PBEsol+D3 gives Bi₄O₄TeS in Cmmm (remark: doubtful: the gap is so narrow that the bands may be inverted) a reciprocal of the direction-averaged inverse hole effective mass of 0.463 m_0.
WC gives Al₇NP₃As₃ in R3m (remark: doubtful: the gap is so narrow that the bands may be inverted) a reciprocal of the direction-averaged inverse hole effective mass of 0.274 m_0.
TASK predicts that RbKCa2As2 in P4mm has a reciprocal of the direction-averaged inverse hole effective mass of 1.558 m_0.
BEEF-vdW predicts that AlIrHfMg in F4̄3m has a reciprocal of the direction-averaged inverse hole effective mass of 0.637 m_0, a G_Hill of 61.57 GPa, a Hill-averaged Young's modulus of 161.7 GPa, an elastic tensor component C11 of 180.6 GPa and an elastic tensor component C12 of 126.1 GPa.
HISS gives Cu₂MgSiSe₄ in I4̄2m a reciprocal of the direction-averaged inverse hole effective mass of 0.461 m_0, a G_Hill of 27.08 GPa, a Hill-averaged Young's modulus of 71.28 GPa, an elastic tensor component C11 of 91.15 GPa, an elastic tensor component C12 of 56.23 GPa and an elastic tensor component C13 of 51.88 GPa.
PBEsol gives NbYO₄ in C2/m (remark: doubtful) a reciprocal of the direction-averaged inverse hole effective mass of 8.273 m_0.
r²SCAN gives Li2CdSiSeTe3 in Cm (remark: doubtful) a reciprocal of the direction-averaged inverse hole effective mass of 0.798 m_0.
LDA gives PbRhTa in F4̄3m a reciprocal of the direction-averaged inverse hole effective mass of 0.562 m_0, a G_Hill of 60.64 GPa, a Hill-averaged Young's modulus of 163.4 GPa, an elastic tensor component C11 of 257.0 GPa and an elastic tensor component C12 of 139.7 GPa.
mBJ gives Ga2AlP2N in I-4m2 a reciprocal of the direction-averaged inverse hole effective mass of 0.387 m_0.
r²SCAN gives MgGa2S4 in Cmcm (remark: doubtful) a reciprocal of the direction-averaged inverse hole effective mass of 0.619 m_0.
BLYP predicts that Nb₃Li₂NaO₆ in Cm has a reciprocal of the direction-averaged inverse hole effective mass of 0.741 m_0.
PBEsol predicts that BaSrSb2O4Cl2 in Amm2 has a reciprocal of the direction-averaged inverse hole effective mass of 2.643 m_0, a G_Hill of 25.77 GPa, a Hill-averaged Young's modulus of 66.05 GPa, a largest normal-mode wavenumber at the simulation cell's Brillouin-zone center of 583.1 cm⁻¹, a formation energy referenced to the Cmcm phases of SrSbO₂Cl and BaSbO₂Cl of 4.157 meV atom⁻¹ and a ν_VRH of 0.282.
optB88-vdW predicts that GaLaSe₂ in Pmn2₁ has a reciprocal of the direction-averaged inverse hole effective mass of 0.332 m_0.
LDA predicts that Zn₄Cd₂Se₄STe in P1 has a reciprocal of the direction-averaged inverse hole effective mass of 0.211 m_0.
r²SCAN predicts that Ga₂Sr₃O₆ in I4/mmm has a reciprocal of the direction-averaged inverse hole effective mass of 1.120 m_0.
vdW-DF predicts that RbCsS in R3̄m (remark: doubtful) has a reciprocal of the direction-averaged inverse hole effective mass of 2.901 m_0.
WC predicts that CdZrN2 in R-3m (remark: doubtful) has a reciprocal of the direction-averaged inverse hole effective mass of 0.612 m_0.
HLE17 gives GaCa₂SbO₆ in C2/m (remark: doubtful) a reciprocal of the direction-averaged inverse hole effective mass of 1.966 m_0.
MS0 gives Bi₂Sr₂O₂Te₃ in C2/m (remark: doubtful) a reciprocal of the direction-averaged inverse hole effective mass of 0.257 m_0.
r²SCAN predicts that AgYBa₂O₄ in P4/mmm has a reciprocal of the direction-averaged inverse hole effective mass of 0.876 m_0.
GLLB-SC gives CsHSe in I4mm (remark: doubtful) a reciprocal of the direction-averaged inverse hole effective mass of 1.531 m_0.
PBEsol gives AuLiS in Cmcm a reciprocal of the direction-averaged inverse hole effective mass of 0.554 m_0, a G_Hill of 9.51 GPa, a Hill-averaged Young's modulus of 25.75 GPa, a ν_VRH of 0.353 and a longitudinal sound velocity vl (polycrystalline) of 2.468 km s⁻¹.
r2SCAN+D3(BJ)-ATM predicts that IrCsTe₂ in P3̄m1 has a reciprocal of the direction-averaged inverse hole effective mass of 1.213 m_0.
r2SCAN+D3(BJ) gives AgZn2AlS4 in I-42m a reciprocal of the direction-averaged inverse hole effective mass of 0.700 m_0 and a largest normal-mode wavenumber at the simulation cell's Brillouin-zone center of 456.5 cm⁻¹.
r²SCAN gives KO₂Cl in C2/c a reciprocal of the direction-averaged inverse hole effective mass of 5.848 m_0.
HSE06 gives Ba2ZnO2Br2 in C2/m (remark: doubtful) a reciprocal of the direction-averaged inverse hole effective mass of 1.867 m_0.
r²SCAN predicts that Al5NP4 in I-4 has a reciprocal of the direction-averaged inverse hole effective mass of 0.852 m_0.
BEEF-vdW predicts that MoW2N6 in C222 (remark: doubtful) has a reciprocal of the direction-averaged inverse hole effective mass of 0.743 m_0.
r2SCAN+D3(BJ) gives AlGaIn₂Sb₃P in Cm (remark: doubtful: the gap is so narrow that the bands may be inverted) a reciprocal of the direction-averaged inverse hole effective mass of 0.091 m_0.
r2SCAN+D3(BJ)-ATM gives AlGaCu₂O₄ in Pmma (remark: doubtful) a reciprocal of the direction-averaged inverse hole effective mass of 2.044 m_0.
r2SCAN+D3(BJ)-ATM predicts that LuNaAs₂O₆ in R3 has a reciprocal of the direction-averaged inverse hole effective mass of 1.415 m_0.
LDA predicts that Al₄PAs₂Sb in I4̄2m has a reciprocal of the direction-averaged inverse hole effective mass of 0.264 m_0.